First-principles data

Hf2In intermetallic [#139] by r²SCAN -> minimum Hf–Hf interatomic distance 3.09 Å, minimum In–In interatomic distance 3.09 Å